Simulation summary

[HSE] 4H-SiC [P63mc], point defect F_{C}, 4H polytype, charge +2, spin 1/2, on the quasi-cubic site of C, about Cs symmetry, nucleus: Si with 3 C at 1.82 to 1.85 Å and 1 F at 1.87 Å, 3.52 Å from the atom with the most spin (remark: this charge is never the stable one; the isotropic part lacks core polarization): principal ²⁹Si hyperfine value (smallest in size) = -9.12 MHz, principal ²⁹Si hyperfine value (middle in size) = -9.33 MHz, principal ²⁹Si hyperfine value (largest in size) = -26.7 MHz